{"formula": "PdCoOSe", "sg": "R3m", "xc": "PBEsol", "compression modulus [GPa]": 143}
{"formula": "PbSi5", "sg": "P3m1", "xc": "PBEsol", "compression modulus [GPa]": 72}